Calculated properties

Calculations on the gas-phase reaction PdCp2 + H2O → PdCp(OH) + CpH with transition-state theory on PBE0-D3(BJ) (remark: not checked against measurements; the saddle lies below the separated products; a ground state's spin is unsure; the barrier from the reactants' complex may be much higher) yield a base-10 logarithm of the per-molecule reaction rate in s⁻¹ at 200 °C and p(co-reactant) = 100 Pa of -9.2, a base-10 logarithm of the per-molecule reaction rate in s⁻¹ at 300 °C and p(co-reactant) = 100 Pa of -7.0 and a base-10 logarithm of the per-molecule reaction rate in s⁻¹ at 400 °C and p(co-reactant) = 100 Pa of -5.5.
With r²SCAN, we obtain for an O atom (bonded to 3 In and 1 Zn; 3.89 Å from the defect) at interstitial H (charge -1; as H on metal; nearest metals Zn at 1.7 Å, In at 2.0 Å, Zn at 2.7 Å, In at 2.8 Å and In at 3.2 Å) in amorphous In-Zn-O with In:Zn = 2:1 (remark: not checked against measurements; a learned potential made the glass; usually not the lowest form at this charge; without the cell's charged background, about 0.2 eV higher per unit of positive charge; with the core hole its sign may differ) an initial-state O 1s core-level binding energy shift relative to the O average in the defect-free film of 0.33 eV and an O 1s binding energy shift in the initial-state approximation, relative to the same atom without the defect of 0.14 eV.
With r²SCAN, we obtain for a Ga atom (bonded to 5 O; 2.93 Å from the defect) at interstitial H (charge +1; as a hydroxyl; nearest metals In at 2.4 Å, In at 2.6 Å, In at 2.7 Å, In at 2.7 Å and Ga at 2.9 Å) in amorphous In-Ga-O with In:Ga = 2:1 (remark: not checked against measurements; a learned potential made the glass; without the cell's charged background, about 0.2 eV higher per unit of positive charge; with the core hole its sign may differ) an initial-state Ga 1s core-level binding energy shift relative to the Ga average in the defect-free film of -0.14 eV and a Ga 1s binding energy shift in the initial-state approximation, relative to the same atom without the defect of 0.20 eV.
Calculations on an O atom (bonded to 3 In and 1 Ga at 2.00 to 2.29 Å) in amorphous multicomponent oxide with In, Ga and Zn cations in a mole ratio of 2:1:1 (defect-free, quenched sample 6) with HSE06 on r2SCAN geometries (remark: such values missed their lab check; a learned potential made the glass) yield a ¹⁷O quadrupole coupling constant (C_Q) of 1.37 MHz.
Calculations on one Kr atom in amorphous phase of HfO2 (at one cell's bottleneck, in a ring of 6 Hf and 6 O atoms, centred 0.51 Å from the nearest atom of the undisturbed glass, closest contact Kr to Hf 2.55 Å, at the transition state) with r2SCAN+rVV10 (remark: a learned potential made the glass; bonds of the glass change; one of the path's saddles is unconfirmed, so the barrier may be too low; a lower path may be missing) yield a harmonic vibrational frequency of the guest's highest mode with the glass atoms frozen of 270 cm⁻¹ and a rigid-host harmonic frequency ω of guest mode 2 (in descending order of frequency) of 160 cm⁻¹.
With r²SCAN, we obtain for an In atom (bonded to 5 O; 2.69 Å from the defect) at interstitial H (charge +1; as a hydroxyl; nearest metals In at 2.5 Å, In at 2.7 Å, In at 2.7 Å, Zn at 2.7 Å and Ga at 2.7 Å) in amorphous InGaZnO4 (cooled at 3 K/ps) (remark: not checked against measurements; a learned potential made the glass; without the cell's charged background, about 0.2 eV higher per unit of positive charge; with the core hole its sign may differ) an initial-state In 1s core-level binding energy shift relative to the In average in the defect-free film of 0.43 eV and an In 1s binding energy shift in the initial-state approximation, relative to the same atom without the defect of 0.51 eV.
With HSE06, we obtain for a Zn(Al) center in wurtzite AlN (space group P63mc, #186) (net spin 1 μB at charge 0 and 0 μB at charge -1) a mass-weighted structural difference ΔQ = (Σ m_i ΔR_i²)^½ between charge states 0 and -1 of 1.56 amu^½ Å and a max. atomic displacement, 0/-1 of 0.16 Å.
With r2SCAN+rVV10, we obtain for (Zn, Zr) co-doped layered hexagonal GaN with 25% Zn and 25% Zr on the cation sites, layers held flat (stress-free, one quasi-random Ga24Zn12Zr12N48 cell) an effective coordination number of N of 3.9 and a mean interatomic distance from N to its bonded neighbors of 2.026 Å.
With transition-state theory on r2SCAN+rVV10, we obtain for the etch step *RhF3 + *F → RhF4(g) (the Rh is an adatom, and takes F from the terrace) on Rh(111) with a terrace F coverage of 4.0 nm⁻² (0.99 nm² cell) (remark: not checked against measurements; a higher saddle may lie on the way; r2SCAN+rVV10's magnetism here may be an artefact; the products lie above the transition state) a lg(k/s⁻¹) for passage over the barrier at 25 °C of 7.6, a lg(k/s⁻¹) for passage over the barrier at 250 °C of 9.8 and a lg(k/s⁻¹) for passage over the barrier at 600 °C of 10.9.
With r2SCAN-D4//ωB97X-D3(BJ), we obtain for the gas-phase oxidative addition Mo(CH2CHCH2)Cp(CO) + CH3CH2I → Mo(CH2CHCH2)(C2H5)CpI(CO) (remark: the same calculation in ωB97M-V missed its lab check on transition metals' reaction enthalpies) a 298 K reaction enthalpy of -101.7 kJ mol⁻¹.
With r2SCAN with HSE06 band edges, we obtain for a Mn(Si) center in α-N4Si3 (space group P31c, #159) (on the 6c site with 4 N neighbours at a mean 1.74 Å) (remark: such peaks were too low in GaN; this method missed its lab check on levels) a photoluminescence peak energy for radiative recombination of a valence-band hole with the defect in charge state -2 of 2.90 eV.
Calculations on the aqueous cleavage of the Ge-F bond of [GeF5-F]²⁻ by OH⁻ (3 further explicit waters, etchant at 1 mol/L, dissociative path) with PBE0-D3(BJ)/SMD//B3LYP-D4 (remark: this method missed its lab check; continuum solvation is poor at so high a charge; rough, as its top isn't a saddle) yield a free energy of activation ΔG_act (25 °C, max. rise from reactants or any prior minimum) of 137.7 kJ mol⁻¹ and a decadic logarithm of the Eyring–Polanyi rate per bond in s⁻¹ at 25 °C with etchant at 1 mol dm⁻³ of -11.3.